Within r2SCAN on r2SCAN+rVV10 geometries, an N atom (in C4H13AlN; bonded to 3 C and Al) of reacted AlH3(NEtMe2) (split into C4H13AlN (on Cu) and H (on Cu)) on bare Cu(111) slab (surface coverage 1.14 nm⁻²) (remark: other products may be lower; the hole is probably overscreened in this small cell) is found to have a Bader atomic charge q(N) in the core-hole final state, hole charge counted of -1.20 e and a screening electrons gained by the adsorbate with the core hole (Bader count, which overstates charge transfer) of 0.59.

the aqueous cleavage of the Si-O bond of Si(OH)2-O in the ring Si(OH)2O(SiH2O) (a cluster model of strained SiO2) by water (3 further explicit waters, in pure water, an alternative to the lowest path found, associative path) was studied in ωB97M-V/C-PCM//B3LYP-D4 (remark: this method missed its lab check), where its Gibbs energy of activation at 25 °C taken as the largest increase from the reactants or any preceding minimum equals 43.2 kJ mol⁻¹.

Within r2SCAN, chromium at the aluminum position in wurtzite aluminium nitride [P6_3mc] (most stable geometry for each charge state) (remark: not checked against measurements) is found to have an algebraically smallest eigenvalue of P_ij, the elastic dipole tensor, in the 0 charge state (positive if the crystal expands) of 0.7 eV, an intermediate eigenvalue of the elastic dipole tensor in charge state 0 (positive for lattice expansion) of 3.2 eV and a highest principal component of the elastic dipole tensor, P_max (charge state 0, positive for expansion of the host) of 7.5 eV.

Within rev-vdW-DF2, Al grown pseudomorphically on Hf(0001) (remark: the same calculation in r2SCAN+rVV10 missed its lab check on wetting) is found to have an energy per atom to add ML 1, referenced to strain-free bulk metal (negative if wetting) of -0.55 eV, an incremental formation energy per atom of layer 2 vs. unstrained bulk metal of 0.04 eV, an incremental formation energy per atom of layer 3 vs. unstrained bulk metal of 0.02 eV, a difference in surface energy between the 1 ML-covered and clean substrate, film atoms referenced to the bulk metal of -1.01 J m⁻², an average energy per atom to desorb the whole first monolayer as free atoms of 3.90 eV and a first-monolayer subsurface energy relative to the surface overlayer, per atom (negative if burial is favoured) of 0.31 eV.

a free-standing (111) slab of polar orthorhombic (Pca21) ZrO2 with 2 cation layers (P along c, adsorption of 1 OH⁻ on the P+ surface and 1 H⁺ on the P− surface per 46 Å²) was studied in one-shot HSE06 on r2SCAN+rVV10 orbitals and geometries (remark: not checked against measurements; sensitive to the arrangement of H; the k-mesh can miss a band edge), where its ionization energy I at the face with positive polarization charge equals 7.32 eV, its VBM depth below the vacuum level of the negative polar face equals 6.99 eV, its χ (P⁺ surface) equals 2.08 eV, its P− surface electron affinity equals 1.76 eV and its calculated energy band gap (counting any surface states) equals 5.23 eV.

Ti interstitial inside the layer of free-standing monolayer 2H-MoTe2 was studied in dielectric-dependent range-separated hybrid r2SCAN (remark: such values missed their lab check), where its ε(+/0) − E_v equals 0.27 eV, its E_c − ε(+/0) equals 1.63 eV, its (+1/0) charge transition level relative to the vacuum level equals -5.13 eV, its ε(0/−) − E_v equals 1.57 eV, its E_c − ε(0/−) equals 0.33 eV and its (0/-1) charge transition level relative to the vacuum level equals -3.83 eV.

An O atom (of a hydroxyl; neighbours Zn at 2.03 Å (which has 4 O), Zn at 2.05 Å (4 O), In at 2.47 Å (6 O); H at 0.968 Å; 0.97 Å from the defect) at interstitial H (charge +1; as a hydroxyl; nearest metals Zn at 2.5 Å, Zn at 2.5 Å, In at 2.8 Å, Zn at 3.4 Å and In at 3.5 Å) in amorphous InGaZnO4 with a low mass density of 5.53 g cm⁻³ was studied in r2SCAN (remark: such values missed their lab check; a learned potential made the glass), where its ¹⁷O quadrupole coupling C_Q (eQV_zz/h) equals -6.77 MHz and its EFG asymmetry parameter η equals 0.33.

Within PBEsol + Landauer transport, Ta substituting for Sc at the Σ5 (210)[001] symmetric tilt grain boundary in L12 Al3Sc (0.89 solute atoms per nm²) (remark: the same calculation in r2SCAN missed its lab check on pure metals' clean boundaries; may not be converged) is found to have an increase in resistance-area product over the clean boundary of 0.050 fΩ m², an areal resistance of 1.53 fΩ m², an average reflection probability R of 46.9 % and a G/A (Landauer) of 0.3071 ×10¹⁵ S/m².

The reaction MoCl5 → MoCl4* + Cl* at a full inhibitor layer of acetylacetone (enol) (bound by Hacac → C5H7O2* + ½ H2; 2.5 per nm²), less one molecule per cell, on bare Ru(0001) (1.57 nm² cell, gas at 10 Pa) was studied in transition-state theory on rev-vdW-DF2//r2SCAN+rVV10 (remark: not checked against measurements; its electronic state is in doubt; with estimated vibrations), where its log10 of the backward rate constant (s⁻¹) at 400 °C equals 8.5 and its log10 of the reactive uptake coefficient at 400 °C equals 0.0.

Within RPBE, H (interstitial) at a grain boundary in RuAl (CsCl prototype, symmetric tilt, Σ5 (310)[001]) (solute coverage of 1.18 nm⁻²) (remark: not checked against measurements) is found to have a ΔE_seg, most stable site, referenced to the like site in bulk RuAl (negative for binding) of -0.45 eV.

Within r2SCAN, an intact O2 molecule in the interstitial space of amorphous In–Ga–Zn oxide (In/Ga/Zn = 1/3/6) (charge -2, as a peroxide ion, with O bonded to Ga at 1.90 Å, In at 2.31 Å, and O bonded to Zn at 1.97 Å, In at 2.44 Å) (remark: a learned potential made the glass) is found to have a length of the O-O bond of 1.501 Å, a maximum harmonic wavenumber ν̃_max of the defect atoms, host held fixed of 825 1/cm and a mean Bader atomic charge Q_B of the specified O atoms of -0.71 e.

Within r2SCAN+rVV10, the etch step SF4(g) → F (on 1 Ti) + SF3 (on 1 O) (SF4 breaking its S-F bond) on bare rutile-phase TiO2(110) slab (periodic surface cell, 1.15 nm² in area) (remark: sensitive to the slab's thickness) is found to have a ZPVE correction to the adsorption energy before reaction of 0.01 eV and a zero-point correction to ΔE_r, infinitely separated reactants to product of 0.01 eV.